Calculated properties

layer of F atoms adsorbed on the (110) surface of Mo₃Si terminated by Si, F at a coverage of 4.4 × 10¹⁸ atoms m⁻² by RPBE on rescaled rev-vdW-DF2 geometries (remark: the same calculation in rev-vdW-DF2 missed its lab check on pure metals) => average adsorption energy per F atom relative to HF(g) − ½ H₂(g), negative if exothermic -0.96 eV